Formula; Space group; System; Method; Remark; Result
Ba2As; I4/mmm; -; MS-B86bl; -; computed bandgap 0.00 eV
LiYRhP; F-43m; -; TM; -; hole effective mass m_h* harmonically averaged over directions 0.302 m0
L12 ZnPt3; -; -; AM05+SOC; -; N(E) within ~0.2 eV of E_F 0.922 states/eV per atom
PtNO2F6; Cmmm; at 3 GPa; r²SCAN+D3(BJ); -; lowest q = 0 optical phonon frequency ν_opt (minus sign if imaginary) -205.1 1/cm
Zr2AuAg; P4mm; -; SevenNet-0 (machine-learned potential); without LO-TO splitting; maximum zone-center phonon frequency (no LO-TO splitting) 177 1/cm
LaAg2Al2; I4/mmm; at 3 GPa; r²SCAN; -; "lattice parameter a 4.476 Å; lattice constant c 10.37 Å; crystallographic density D_x 6.531 g/cm^3; avg. NN distance r_NN 2.735 Å; minimum distance from Al to its nearest neighbors 2.532 Å; longest center-to-vertex distance in the Al coordination polyhedron 2.602 Å"
FrInO2; I-42d; -2% uniaxial strain along [100]; r²SCAN; -; "lowest q = 0 optical phonon frequency ν_opt (minus sign if imaginary) 56.79 1/cm; mean electronic dielectric constant ε_∞ 3.712; static refractive index n(0) averaged over directions 1.927"
VRuNi2; P4/mmm; -; MACE-MPA-0 (machine-learned potential); -; "elastic constant C44 164.9 GPa; polycrystalline Poisson's ratio ν (Hill average) 0.281; polycrystalline longitudinal elastic wave velocity v_l 6.520 km s⁻¹; v_t (polycrystal) 3.599 km s⁻¹; Debye temperature Θ_D from the average sound velocity 519.6 K"
Ba2LuAsO6; Fm-3m; -; MACE-MPA-0 (machine-learned potential); -; "polycrystalline shear modulus in the Voigt-Reuss-Hill approximation 93.61 GPa; Hill-averaged Young's modulus 229.4 GPa; elastic constant C11 260.3 GPa; elastic constant C12 78.43 GPa; elastic constant C44 95.46 GPa; polycrystalline Poisson's ratio ν (Hill average) 0.225"
La4SeS3At4; Cm; -; HSE06+D3(BJ); -; "hole effective mass m_h* harmonically averaged over directions 0.535 m0; polycrystalline shear modulus in the Voigt-Reuss-Hill approximation 12.82 GPa; Hill-averaged Young's modulus 33.76 GPa; highest phonon frequency at q = 0 for the cell used in the calculation 282.6 1/cm; ΔE_mix vs. R-3m LaSAt and R-3m LaSeAt 5.379 meV/atom; polycrystalline Poisson's ratio ν (Hill average) 0.316"
ScSb2Se4Br; C2/m; -; SevenNet-l3i5 (machine-learned potential); -; volume 28.4 Å^3/atom
GaAlB3N5; R3m; -; HSE06+BSE; -; "lowest direct exciton binding energy 0.491 eV; E_X (lowest bright state) 4.140 eV; index of refraction at 589 nm (excitons included) 2.185"